DFT results

Compound	Symmetry	experiment	Method	Formation energy [eV/atom]
Na3GdCl6 (sodium gadolinium chloride)	No. 148	-	r2SCAN+rVV10	-2.34
Sc2Co3In intermetallic	No. 194	-	r2SCAN	-0.26
Cs2Si2S5	No. 121	-	HSEsol	-1.12
FeTlAs (iron thallium arsenide)	No. 67	-	r2SCAN+rVV10	-0.06
Lu2ZnSe4 (lutetium zinc selenide)	No. 227	-	HSE06+D3	-1.70
Fe2PdCl8 (iron palladium chloride)	No. 12	-	r2SCAN+U+rVV10	-0.86
Li2BaSb (lithium barium antimonide)	No. 129	-	r2SCAN	-0.78
U5Ga3N (uranium gallium nitride)	No. 193	-	r2SCAN	-0.43
KBiO2 (potassium bismuth oxide)	No. 43	-	r2SCAN+rVV10	-1.50
Mn2CoNi	P4/mmm	-	r2SCAN	-0.24
Li2WO4 (lithium tungsten oxide)	No. 63	Li2WO4 (hexagonal, R-3): formation enthalpy = -1603.7 kJ/mol (298 K)	PBE	-2.21
Tl2Pt3SeS3	Cm	-	r2SCAN+rVV10	-0.46
MnHg2Tl2 intermetallic	No. 12	-	r2SCAN	0.09
CoO (cobalt oxide)	No. 5	CoO (cubic, Fm-3m): formation enthalpy = -237.9 kJ/mol (298.15 K)	r2SCAN+U	-1.20
Bi2HfO4Br2	No. 139	-	r2SCANh	-2.02
YbCo4P12 (ytterbium cobalt phosphide)	No. 204	-	r2SCAN	-0.56
KMn2Cl6 (potassium manganese chloride)	No. 162	-	PBE	-1.28
NaCuZrS3	Cmcm	-	r2SCAN+rVV10	-1.42
Al3AsO6	R-3	-	r2SCAN+rVV10	-2.85
Al(OH)3	No. 161	Al(OH)3 (gibbsite, P21/c): formation enthalpy = -1281.4 kJ/mol (298 K)	r2SCAN+U+rVV10	-1.92
BiHfO3F	No. 129	-	HSE06	-2.65
Mn3Ga2Al intermetallic	No. 65	-	PBE	-0.15
ordered Zr0.5Ti0.5Zn2	No. 216	-	r2SCAN	-0.34
WO3 (tungsten oxide)	No. 14	WO3 (yellow, P21/c): formation enthalpy = -200.8 kcal/mol (298 K)	r2SCAN+D4	-2.34